DFT results

DFT-PBE predicts that a N atom occupying an O lattice site (site 3 of 3) in n = 2 Ruddlesden–Popper Sr₃Ti₂O₇ (N doping level: 3.57%) has a lattice constant a of 3.938 Å, a lattice constant c of 20.53 Å, a mean distance from the doped site to its 2 nearest neighbours of 2.019 Å and a change in volume per atom of 0.419 %. HSEsol predicts that a Ba atom occupying a Sr lattice site in tetragonal SrCaTi₂O₆ (No. 121) (substituted fraction x = 1/4) has a computed widest gap near the Fermi level of 3.538 eV and a computed gap between filled and empty levels of 3.538 eV. rev-vdW-DF2 gives a sheet of r-BN (R3m) (3 layers) a cleavage energy of 0.39 J/m². DFT-r2SCAN predicts that the (11-20) surface plane of rhombohedral rubidium hexafluoroantimonate (RbSbF₆) (No. 148) (slab thickness = 11.6 Å) has an ionization potential of 10.16 eV. DFT-PBEsol predicts that the orthorhombic ordered PdGe₀.₅Si₀.₅ (100) surface (No. 31) (slab thickness = 8.7 Å) has a density of states within about 0.2 eV of the Fermi level of 0.412 states/eV per atom. DFT-PBE gives B1 tantalum carbide (remark: doubtful: it includes the strain energy of another functional's geometry) a formation energy of -0.64 eV per atom. As measured, it has a formation enthalpy of -35 kcal/mol (298 K). PET-MAD-S 1.6 (machine-learned potential) predicts that the epsilon-tantalum nitride (10-10) surface (No. 189) (slab thickness = 7.5 Å) has a surface energy of 2.87 J/m². DFT (LDA) gives a 2D sheet of monoclinic ordered Sn₀.₇₅Ge₀.₂₅Se (No. 8) (2 ML) (remark: doubtful) an ionization potential of 3.94 eV.